When Al(C2H5)3* + TiBr4* → Al(C2H5)3Br* + TiBr3* on Al3Ti(110) (Al termination) is calculated with harmonic transition-state theory on optB88-vdW//rev-vdW-DF2 (remark: the same calculation in rev-vdW-DF2 missed its lab check on barriers; the program warned about an electronic state; the saddle is only one stage's, and another may be higher; DFT didn't follow the whole path; a reactant or product has no intact minimum), the log10(k_rev/s⁻¹) at 300 °C, per site at unit coverages is 10.7.
We ran r2SCAN+rVV10 on the MoSe2/Ga2Se3 heterobilayer with polar α-In2Se3-type Ga2Se3 ((2×2)/(√3×√3)R30° supercell, polar layer strained to match, polarization pointing away from MoSe2 on its octahedral side) (remark: not checked against measurements) and found that its interlayer binding energy per unit area is 15.62 meV/Å^2, its interlayer spacing d (between the facing atomic planes) is 3.500 angstrom, its electrostatic potential difference (top vacuum minus bottom vacuum) is -1.225 V and its interlayer electron transfer (polar layer → MoSe2) is -0.77 ×10¹² cm⁻².
When Mo2CoB2 (space group Immm, orthorhombic) is calculated with LAK (remark: not checked against measurements), the (ρ₀λ)_a, constant mean free path is 10.1 ×10⁻¹⁶ Ω m², the ρλ along the b axis at constant λ is 8.28 ×10⁻¹⁶ Ω m², the c-axis ρ₀λ figure of merit in the constant-mean-free-path approximation is 13.8 ×10⁻¹⁶ Ω m² and the orientation-averaged ρ₀λ figure of merit in the constant-mean-free-path approximation is 10.3 ×10⁻¹⁶ Ω m².
When LiLaSn2 (space group Cmcm, orthorhombic) (r²SCAN meta-GGA geometry, axes labelled b, a, c from longest to shortest) is calculated with LAK + Boltzmann transport with a constant mean free path (remark: the same calculation in r2SCAN missed its lab check; so anisotropic that a polycrystal's value can lie far from the mean), the ordinary RH (B ∥ a, B → 0, 295 K) is -28.8 ×10⁻¹⁰ m³/C, the ordinary low-field Hall coefficient RH for B ∥ b at 295 K (negative for electrons) is 1.80 ×10⁻¹⁰ m³/C, the weak-field ordinary Hall constant at 295 K for a c-axis field (positive if hole-like) is -19.8 ×10⁻¹⁰ m³/C and the orientation-averaged normal Hall coefficient at 295 K (low field, negative for n-type conduction) is -15.6 ×10⁻¹⁰ m³/C.
When a single Au adatom at a B step (with a triangular microfacet) of Au(111) is calculated with transition-state theory on RPBE with r2SCAN+rVV10's prefactor (remark: the same calculation in r2SCAN+rVV10 missed its lab check on barriers), the ledge-diffusion hop rate per path along the step bottom at 25 °C is 6.7e+07 s⁻¹, the ledge-diffusion hop rate per path along the step bottom at 100 °C is 5e+08 s⁻¹, the ledge-diffusion hop rate per path along the step bottom at 250 °C is 5e+09 s⁻¹ and the ledge-diffusion hop rate per path along the step bottom at 400 °C is 1.8e+10 s⁻¹.
When the gas-phase dissociative ionization e⁻ + MeCH=NH → CH2CHNH + H⁺ + 2 e⁻ (parent molecule: ethanimine) is calculated with CCSD(T)//ωB97X-D3(BJ), the thermochemical threshold at 0 K is 17.51 eV.
When intact adsorbed OH on bare Rh(111) (coverage 1.01 per nm²) is calculated with r2SCAN on r2SCAN+rVV10 geometries, the work function Φ of the adsorbate/substrate system is 4.70 eV.
When the etch step Br2(g) → Br (on 1 N) + Br (on 1 Si), with the surface's N-Si parted (Br2 breaking its Br-Br bond) on β-Si3N4(10-10) surface without terminating groups (periodic slab with a lateral area of 1.32 nm²) is calculated with r2SCAN+rVV10 (remark: not checked against measurements; no saddle was found), the Ea from the start of the path is 0.00 eV.
We ran PBEsol on HSE06 geometries on a vacancy of O next to a vacancy of O in monoclinic HfO2 (space group P21/c) (charge +1, spin 1/2, on the O site with 4 Hf at a mean 2.20 Å and the O site with 3 Hf at a mean 2.08 Å, about C1 symmetry, nucleus: O with 4 Hf at 2.16 to 2.27 Å, 6.05 Å from the atom with the most spin) and found that its ¹⁷O A_iso is -9.70 MHz, its ¹⁷O anisotropic HFCC A_aniso (A∥ = A_iso + 2A_aniso) is -1.26 MHz, its ¹⁷O NQCC is -0.94 MHz and its spin density integrated over the atom's Voronoi cell is 0.009 electrons.
When the gas-phase reaction BCl2(OEt) → BCl2(OH) + C2H4 is calculated with transition-state theory on CCSD(T)//PBE0-D3(BJ) (remark: not checked against measurements), the base-10 logarithm of the high-pressure limiting rate constant (in s⁻¹) at 200 °C is -14.9, the base-10 logarithm of the high-pressure limiting rate constant (in s⁻¹) at 300 °C is -9.9 and the base-10 logarithm of the high-pressure limiting rate constant (in s⁻¹) at 400 °C is -6.3.
When Rh at the Ga position in InGaZnO4 (space group P2/m, monoclinic) (cation-ordered structure, total magnetic moment 1 μB for q = +1 and 2 μB for q = 0) is calculated with DD-r2SCAN (remark: from an extrapolated curve; such barriers missed their lab check, and real ones can be far lower), the classical hole trapping barrier from configuration-coordinate potential energy curves, defect charge 0 before capture is 0.13 eV.
When Al/Ni-terminated NiAl(110) with one Al atom 2.1 Å below the surface replaced by In is calculated with rev-vdW-DF2, the signed vertical distance of In above the clean slab's top atoms is -2.08 angstrom, the off-center displacement of In is 0.04 angstrom, the d_min(In–Ni) is 2.54 angstrom, the d_min(In–Al) is 2.91 angstrom, the Bader charge of the indium atom is 0.20 e and the Δr_max (host atoms) is 0.17 angstrom.
When Tl on Si's site in diamond cubic Si (space group Fd-3m) (with the pure elements as reservoirs) is calculated with HSE (remark: not checked against measurements), the ΔHf (EF = E_VBM + Eg/2) is 2.14 eV, the energetically most favorable charge state, Fermi level halfway between VBM and CBM is -1 e, the formation energy in the 0 charge state with the Fermi level at the valence band maximum is 2.31 eV and the formation energy in the -1 charge state with the Fermi level at the valence band maximum is 2.71 eV.
When the O2 interstitial in amorphous In-Ga oxide with a cation ratio of In:Ga = 1:1 (charge -1, as a superoxide ion, with O bonded to In at 2.38 Å, In at 2.39 Å, and O bonded to Ga at 2.32 Å, In at 2.43 Å) is calculated with r²SCAN (remark: a learned potential made the glass), the d(O–O) is 1.319 angstrom, the harmonic frequency of the defect's highest localized mode with the host clamped is 1179 cm^-1 and the ⟨q_Bader⟩ of those O atoms is -0.40 e.
When the reaction C (adatom) + Si (top layer) → C (top layer) + Si (adatom) (incorporation of an adatom) on 2×1-reconstructed clean Si(001) surface at +3.0% biaxial in-plane strain (2.51 nm² slab cell) is calculated with r2SCAN+rVV10 (remark: not checked against measurements), the incorporation energy (negative if favourable) is -0.58 eV.
When the aqueous cleavage of the Si-Br bond of SiH3-Br by HF2⁻ (3 further explicit waters, etchant at 1 mol/L, associative path) is calculated with DLPNO-CCSD(T)/CBS//B3LYP-D4 plus ωB97M-V/SMD solvation (remark: this method missed its lab check; no saddle was found, so a constrained structure stands in for it), the free energy of the second transition state (Si–Br bond breaking) relative to the isolated reactants at 25 °C is -13.6 kJ mol⁻¹.
We ran r2SCAN+rVV10 on lone Mo atom on a substrate-free h-BN monolayer having a single vacancy at an B site (at its adsorption site) (remark: this method missed its lab check) and found that its magnitude of z relative to the sheet midplane is 1.34 angstrom.
When a single gas-phase pair of neutral Na and As atoms (most stable electronic state found, E = 0 for the dissociated atoms) is calculated with scalar-relativistic ωB97M-V (remark: not checked against measurements), the two-body interaction energy at 0.2 Å separation is 6959.5 eV, the two-body interaction energy at 0.25 Å separation is 4421.0 eV, the two-body interaction energy at 0.3 Å separation is 2898.1 eV, the two-body interaction energy at 0.35 Å separation is 1966.0 eV, the two-body interaction energy at 0.4 Å separation is 1375.0 eV and the two-body interaction energy at 0.45 Å separation is 990.4 eV.
We ran DLPNO-CCSD(T)/CBS//B3LYP-D4 plus ωB97M-V/SMD solvation on the HF + SiH(NH2)2(NHSiH3) reaction yielding SiH3(NH2) + SiHF(NH2)2 in water (1 molar in pure water, molecules treated as undissociated, explicit solvent omitted) (remark: checked against only a few measurements; the continuum hydrates HF too weakly) and found that its reaction Gibbs energy ΔrG at 25 °C is -81.4 kJ mol⁻¹.
We ran RPBE ΔSCF on r2SCAN+rVV10 geometries on a P atom (bonded to 3 Cl, and to Ru of the surface) of intact adsorbed PCl3 on bare RuAl (110) substrate (coverage = 1.00/nm2) (remark: not checked against measurements; at best metastable, as a reacted form is lower) and found that its P 2p3/2 binding energy shift relative to P bonded to 3 Cl in gas-phase PCl3, with the work function of the adsorbate-free surface added is -3.59 eV.
We ran r²SCAN on substitutional Cl on the O site in amorphous In-Ga-O (In:Ga = 1:2) (EF at the CBM, chemical potentials referenced to ½Cl2 and ½O2) (remark: a learned potential made the glass; not checked against measurements; some of its traps are shallow in r2SCAN, and may ionise in a larger cell) and found that its standard deviation of the site-dependent formation energy for the charge state q = -1 is 0.60 eV.
When a Ga atom (neighbours O at 1.88, 1.91 and 1.97 Å; nearest metal Ga at 2.81 Å; 1.73 Å from the defect) with the most spin in its sphere at an O vacancy (charge +1; the missing O was bonded to 3 Ga; nearest metals Ga at 1.7 Å, Ga at 2.3 Å, Ga at 3.1 Å, Ga at 3.3 Å and Ga at 3.6 Å) in Ga2O3 in the amorphous phase is calculated with LAK on r2SCAN geometries (remark: not checked against measurements; a learned potential made the glass; the isotropic part lacks core polarization; this form is never the stable one in HSE06), the isotropic average Tr(A)/3 of the ⁶⁹Ga hyperfine tensor is 4256 MHz, the smallest-magnitude ⁶⁹Ga A-tensor principal value is 4168 MHz, the intermediate-magnitude principal component of the gallium-69 hyperfine interaction is 4169 MHz and the principal ⁶⁹Ga hyperfine coupling constant of largest magnitude is 4431 MHz.
When monoclinic ZrO2, space group P21/c, with Ce substituted on 6.25% of the cation sublattice (Zr30Ce2O64 SQS supercell, one configuration, matched to the polar phase's (001) plane at -1% biaxial strain, own lowest-energy orientation) is calculated with r2SCAN+rVV10, the density ρ is 6.015 g/cc and the effective polar-mode frequency is 351 cm^-1.
When the reaction HCl(g) → Cl* + H* (dissociative adsorption) at the two atoms of one dimer (bare As and bare As) on clean GaAs(001)-β2(2×4) (topmost dimer, cell area 2.55 nm²) is calculated with transition-state theory on rev-vdW-DF2//r2SCAN+rVV10 (remark: r2SCAN+rVV10 missed its lab check on barriers; the saddle may be that of another motion), the lg(r/s⁻¹) per free surface site, gas → TS, 1 Torr, 400 °C is -1.6, the lg(r/s⁻¹) per free surface site, gas → TS, 1 Torr, 550 °C is -0.7, the lg(r/s⁻¹) per free surface site, gas → TS, 1 Torr, 700 °C is -0.2, the log10 of the rate constant in s⁻¹ from an intermediate at 400 °C is 0.1, the log10 of the rate constant in s⁻¹ from an intermediate at 550 °C is 2.4 and the log10 of the rate constant in s⁻¹ from an intermediate at 700 °C is 4.0.
When NH2 adlayer on the Ru/Si-terminated RuSi(110) surface (CsCl structure) (simulation cell of 0.97 nm² in the surface plane) is calculated with RPBE//rev-vdW-DF2 (remark: not checked against measurements), the adsorbate formation energy averaged over the layer, 1.0 nm⁻², with chemical potentials set by NH3(g) and H2(g) is 0.18 eV, the adsorbate formation energy averaged over the layer, 4.1 nm⁻², with chemical potentials set by NH3(g) and H2(g) is 0.25 eV, the adsorbate formation energy averaged over the layer, 6.2 nm⁻², with chemical potentials set by NH3(g) and H2(g) is 0.37 eV, the adsorbate formation energy averaged over the layer, 8.2 nm⁻², with chemical potentials set by NH3(g) and H2(g) is 0.41 eV, the adsorbate formation energy averaged over the layer, 10.3 nm⁻², with chemical potentials set by NH3(g) and H2(g) is 0.50 eV and the adsorbate formation energy averaged over the layer, 12.3 nm⁻², with chemical potentials set by NH3(g) and H2(g) is 0.62 eV.
When Mg-doped rutile TiO2 (1 Mg on Ti sites and 1 on interstitial sites per 8 f.u.) (lowest in energy of the arrangements tried, cell shape and volume relaxed, space group P1) is calculated with r2SCAN+rVV10 (remark: not checked against measurements), the ECoN(Mg) is 5.4 and the maximum O displacement from the ideal position is 0.34 angstrom.
We ran LAK on r2SCAN geometries on an In atom (bonded to 6 O; 3.88 Å from the defect) at an O vacancy (charge 0; the missing O was bonded to 4 In; nearest metals In at 2.1 Å, In at 2.2 Å, In at 2.6 Å, In at 2.7 Å and Zn at 3.3 Å) in amorphous oxide of In and Zn in the atomic ratio 5:1 (remark: such values missed their lab check, which had only other elements; a learned potential made the glass; the structure isn't a minimum in HSE06) and found that its ¹¹⁵In NQCC (C_Q) is 152 MHz.
When diffusion of the Ni self-interstitial along the Σ5 (210)[001] symmetric tilt grain boundary in fluorite NiSi2 is calculated with r²SCAN (remark: not checked against measurements; a path might leave an antisite behind), the energy barrier to migration along [001] is 1.88 eV, the energy barrier to migration along [1-20] is 1.88 eV, the lowest activation energy for migration along the boundary minus that in the bulk is 0.19 eV and the migration barrier in the easiest direction minus the bulk's, plus the segregation energy is -2.31 eV.
When the gas-phase dissociative electron attachment e⁻ + Sc(vinyl)Cl2 → ScCl2 + C2H3⁻ is calculated with B2GP-PLYP-D3(BJ)//ωB97X-D3(BJ) (remark: not checked against measurements), the thermochemical threshold at 0 K is 3.10 eV.
We ran transition-state theory on optB88-vdW//r2SCAN+rVV10 on HfCl4 adsorbed on clean (10-10) facet of Ru (surface cell area 0.92 nm², p = 10 Pa) (remark: not checked against measurements; its electronic state is in doubt; r2SCAN+rVV10's magnetism here may be an artefact) and found that its log10 of the equilibrium fractional coverage by the intact molecule at 250 °C, ignoring reactions is 0.0.
When the splitting by OH⁻ dissolved in water of the Si-Si bond between adjacent SiH2 units of the ring SiH2(SiH2)5 (a cluster standing in for amorphous silicon) (3 extra explicit H2O, [etchant] = 1 M, associative pathway) is calculated with PBE0-D3(BJ)/SMD//B3LYP-D4 (remark: this method missed its lab check), the complexation free energy at 25 °C (reactant complex minus separated reactants) is 30.1 kJ mol⁻¹, the Gibbs energy of activation Δ‡G for TS1 measured from the isolated reactants (formation of the Si-O bond, 25 °C) is 55.4 kJ mol⁻¹, the G_rel of the 1st intermediate (adduct, T = 25 °C, referenced to separated reactants) is 33.4 kJ mol⁻¹, the ΔG_TS2 (Si-Si breaking, T = 25 °C, relative to the free reactants) is 55.9 kJ mol⁻¹, the second-intermediate free energy referenced to the free reactants (bond broken, entering group bonded to the centre, 25 °C) is 34.1 kJ mol⁻¹ and the free energy of the H-transfer transition state TS3 relative to the isolated reactants at 25 °C is 37.1 kJ mol⁻¹.
We ran harmonic transition-state theory on r2SCAN+rVV10//rev-vdW-DF2 on the surface reaction Ta(NH2)Br(a) → Ta(NH)Br(a) + H(a) on the N termination of ε-TaN(10-11) (remark: the same calculation in rev-vdW-DF2 missed its lab check on barriers) and found that its log10(k1/s⁻¹), forward step, T = 200 °C is 5.2, its log10(k1/s⁻¹), forward step, T = 300 °C is 6.6, its log10(k1/s⁻¹), forward step, T = 400 °C is 7.5 and its log10(k_rev/s⁻¹) at 300 °C, per site at unit coverages is -3.6.